Computed values

Task: estimate the r2SCAN meta-GGA result for a Si dangling bond (backed by two O and one Si) with added Br near the interface of SiO2 on Si(001) (model 2) (a-SiO2 side of interface 1, d = 0.9 Å) (remark: one site in one model; shallow levels aren't counted; a lower structure may be missing; its depth differs with its charge).
Answer: defect charge stable across the Si bandgap 0.00 e